TiSi2C3 (#186) / PBEsol / elastic stiffness constant C13 92.28 GPa / elastic stiffness constant C33 418.9 GPa / elastic stiffness constant C44 38.84 GPa / Poisson's ratio (Voigt–Reuss–Hill average) 0.312 / polycrystalline longitudinal sound velocity 9.486 km/s / transverse elastic wave velocity in the polycrystal 4.955 km/s
ordered YGa0.5Al0.5O3 (#187) / PBEsol / elastic stiffness constant C13 147.7 GPa / elastic stiffness constant C33 264.8 GPa / elastic stiffness constant C44 115.8 GPa / Poisson's ratio (Voigt–Reuss–Hill average) 0.306 / polycrystalline longitudinal sound velocity 7.457 km/s / transverse elastic wave velocity in the polycrystal 3.946 km/s